tetragonal CdNa4OF4 (P4/mmm, #123), temperature: 300
functional: PET-OMAD, anharmonic (SCPH), on a structure that the potential relaxed and DFT didn't
static frequency of the softest supercell mode at 300 K from SCPH with an MLIP: 37 1/cm
static frequency of the softest cell-doubling mode at 300 K (SCPH, machine-learned potential): 82 1/cm
static frequency of the lowest-lying zone-centre optic mode, provided it is polar, at 300 K by SCPH with a machine-learning interatomic potential: 37 1/cm
anharmonicity measure σ including zero-point motion at 300 K from SCPH with a machine-learned potential: 0.33
vibrational free energy F_vib at T = 300 K (SCPH, ML potential): 2.6 meV atom⁻¹
SCPH stabilisation temperature with a machine-learned force field: 0.0 K

trigonal Tc2TaO9 (P-3m1, #164), temperature: 300
functional: PET-MAD, anharmonic (SCPH), on a structure that the potential relaxed and DFT didn't
static frequency of the softest supercell mode at 300 K from SCPH with an MLIP: -48 1/cm
static frequency of the softest cell-doubling mode at 300 K (SCPH, machine-learned potential): -45 1/cm
static frequency of the lowest-lying zone-centre optic mode, provided it is polar, at 300 K by SCPH with a machine-learning interatomic potential: 118 1/cm
anharmonicity measure σ including zero-point motion at 300 K from SCPH with a machine-learned potential: 0.49
degree of anharmonicity σ at 300 K from SCPH with a machine-learning interatomic potential, neglecting zero-point vibrations: 0.53

hexagonal Cd3Cu7Ni5Sc3 (P63mc, #186), temperature: 300
functional: PET-MAD, anharmonic (SCPH), on a structure that the potential relaxed and DFT didn't
static frequency of the softest supercell mode at 300 K from SCPH with an MLIP: 17 1/cm
static frequency of the softest cell-doubling mode at 300 K (SCPH, machine-learned potential): 82 1/cm
anharmonicity measure σ including zero-point motion at 300 K from SCPH with a machine-learned potential: 0.20
vibrational free energy F_vib at T = 300 K (SCPH, ML potential): -20.0 meV atom⁻¹
degree of anharmonicity σ at 300 K from SCPH with a machine-learning interatomic potential, neglecting zero-point vibrations: 0.20